Simulation summary

| compound | space group | system | theory | substitutional energy [eV] |
|---|---|---|---|---|
| indium gallium selenide In2GaSe3 | C2/m, monoclinic | Si_Ga, 1 in 6 | r²SCAN+D3(BJ) | 1.87 |